First-principles data

formula; system; functional; remark; s-orbital spin population in the atom's PAW sphere [electrons]
reduced-density amorphous InGaZnO₄ (ρ = 5.53 g cm⁻³); "H atom (neighbours Zn at 1.79 Å (which has 5 O), Zn at 1.82 Å (3 O); nearest O at 2.31 and 2.51 Å) at interstitial H (charge 0; as H on metal; nearest metals Zn at 1.8 Å, Zn at 1.8 Å, Zn at 2.8 Å, Ga at 3.1 Å and Ga at 3.1 Å)"; HSE06 on r²SCAN geometries; "a learned potential made the glass; the structure isn't a minimum in HSE06; this form is never the stable one in HSE06"; 0.206